Simulation summary

Within r²SCAN, an O atom (bonded to 1 In and 3 Zn at 1.87 to 2.17 Å) in a-In–Ga–Zn–O with cation ratio In:Ga:Zn = 2:1:2 (defect-free quenched configuration #2) (remark: such values missed their lab check; a learned potential made the glass) is found to have a NQCC C_Q for ¹⁷O of 1.76 MHz and a quadrupolar asymmetry of 0.89.
An O atom (bonded to 1 In and 2 Ga; 2.46 Å from the defect) at an O vacancy holding one H (charge -1; as H on metal; the missing O was bonded to 2 In and 1 Ga; nearest metals Zn at 1.5 Å, In at 1.9 Å, Zn at 2.1 Å, Zn at 2.6 Å and Ga at 3.0 Å) in amorphous InGaZnO₄ cooled from the melt at 270 K/ps was studied in r²SCAN (remark: such values missed their lab check; a learned potential made the glass; metals trap two of the electrons, and in HSE06 such forms are almost never as stable as charge +1; includes a lasting rearrangement of the glass), where its NQCC C_Q for ¹⁷O equals 4.63 MHz and its quadrupolar asymmetry equals 0.65.
An O atom (bonded to 1 In, 1 Ga and 1 Zn; 3.95 Å from the defect) at interstitial H (charge +1; as a hydroxyl; nearest metals In at 2.5 Å, Zn at 2.5 Å, In at 2.7 Å, In at 2.7 Å and Zn at 2.7 Å) in amorphous In-Ga-Zn oxide (In:Ga:Zn = 1:1:2) was studied in r²SCAN (remark: such values missed their lab check; a learned potential made the glass), where its NQCC C_Q for ¹⁷O equals 4.78 MHz and its quadrupolar asymmetry equals 0.55.
An O atom (bonded to 1 In and 2 Ga; to 2 In and 2 Ga without the defect; 3.23 Å from the defect) at an O vacancy (charge 0; the missing O was bonded to 2 In, 1 Ga and 1 Zn; nearest metals In at 1.8 Å, In at 1.9 Å, Ga at 2.2 Å, Zn at 2.5 Å and Ga at 3.6 Å) in a-In–Ga–Zn–O with cation ratio In:Ga:Zn = 1:3:2 was studied in LAK on r²SCAN geometries (remark: such values missed their lab check; a learned potential made the glass), where its NQCC C_Q for ¹⁷O equals 5.00 MHz.
An O atom (bonded to 4 In; 2.63 Å from the defect) at interstitial H (charge -1; as a hydroxyl; nearest metals In at 2.5 Å, In at 2.7 Å, In at 2.7 Å, In at 2.7 Å and In at 2.8 Å) in non-crystalline In-Ga oxide of metal composition In:Ga = 3:1 was studied in r²SCAN (remark: such values missed their lab check; a learned potential made the glass; it may ionize in a larger cell; metals trap two of the electrons, and in HSE06 such forms are almost never as stable as charge +1), where its NQCC C_Q for ¹⁷O equals 3.04 MHz and its quadrupolar asymmetry equals 0.56.
Within HSE06 on r²SCAN geometries, an O atom (bonded to 2 In and 1 Ga; 2.39 Å from the defect) at interstitial H (charge -1; as H on metal; nearest metals Ga at 1.8 Å, In at 1.8 Å, Zn at 2.5 Å, In at 2.8 Å and Ga at 2.8 Å) in a-In–Ga–Zn–O with cation ratio In:Ga:Zn = 4:2:3 (remark: such values missed their lab check; a learned potential made the glass; usually not the lowest form at this charge; the sign means little, as η is near 1) is found to have a NQCC C_Q for ¹⁷O of 5.42 MHz.
An O atom (neighbours Zn at 1.88 Å (which has 4 O), Zn at 1.91 Å (4 O), In at 2.07 Å (5 O); 3.73 Å from the defect) at an O vacancy (charge 0; the missing O was bonded to 3 In; nearest metals In at 2.0 Å, Zn at 2.2 Å, In at 2.4 Å, In at 2.5 Å and In at 2.9 Å) in a-In–Ga–Zn–O with cation ratio In:Ga:Zn = 5:1:3 was studied in r²SCAN (remark: such values missed their lab check; a learned potential made the glass; the structure isn't a minimum in HSE06; it may ionize in a larger cell), where its NQCC C_Q for ¹⁷O equals 4.36 MHz and its quadrupolar asymmetry equals 0.74.
Within HSE06 on r²SCAN geometries, an O atom (bonded to 1 In, 1 Ga and 2 Zn; to 1 Ga and 3 Zn without the defect; 2.83 Å from the defect) at an O vacancy (charge 0; the missing O was bonded to 2 Ga and 1 Zn; nearest metals Ga at 1.4 Å, Ga at 1.6 Å, Zn at 1.7 Å, Ga at 3.1 Å and Ga at 3.5 Å) in a-In–Ga–Zn–O with cation ratio In:Ga:Zn = 1:1:4 (remark: such values missed their lab check; a learned potential made the glass) is found to have a NQCC C_Q for ¹⁷O of 3.40 MHz.
Within r²SCAN, an O atom (bonded to 1 In, 1 Ga and 2 Zn at 1.93 to 2.13 Å) in a-In–Ga–Zn–O with cation ratio In:Ga:Zn = 1:3:6 (defect-free quenched configuration #3) (remark: such values missed their lab check; a learned potential made the glass) is found to have a NQCC C_Q for ¹⁷O of 2.45 MHz and a quadrupolar asymmetry of 0.70.
An O atom (bonded to 2 In, 1 Ga and 1 Zn; to 3 In and 1 Ga without the defect; 3.57 Å from the defect) at interstitial H (charge -1; as a hydroxyl; nearest metals Ga at 2.3 Å, In at 2.5 Å, In at 2.5 Å, In at 2.8 Å and Ga at 2.9 Å) in a-In–Ga–Zn–O with cation ratio In:Ga:Zn = 3:1:1 was studied in r²SCAN (remark: such values missed their lab check; a learned potential made the glass; it may ionize in a larger cell; metals trap two of the electrons, and in HSE06 such forms are almost never as stable as charge +1; includes a lasting rearrangement of the glass), where its NQCC C_Q for ¹⁷O equals 1.69 MHz and its quadrupolar asymmetry equals 0.70.
Within r²SCAN, an O atom (bonded to 2 In and 2 Zn at 2.08 to 2.22 Å) in a-In–Ga–Zn–O with cation ratio In:Ga:Zn = 2:1:1 (defect-free quenched configuration #2) (remark: such values missed their lab check; a learned potential made the glass) is found to have a NQCC C_Q for ¹⁷O of 2.06 MHz and a quadrupolar asymmetry of 0.25.
An O atom (bonded to 3 Ga; 2.62 Å from the defect) at interstitial H (charge -1; as H on metal; nearest metals Ga at 1.6 Å, Ga at 2.4 Å, Ga at 2.6 Å, Ga at 2.9 Å and Ga at 2.9 Å) in amorphous Ga2O3 was studied in r²SCAN (remark: such values missed their lab check; a learned potential made the glass; the structure isn't a minimum in HSE06; usually not the lowest form at this charge), where its NQCC C_Q for ¹⁷O equals 5.33 MHz and its quadrupolar asymmetry equals 0.48.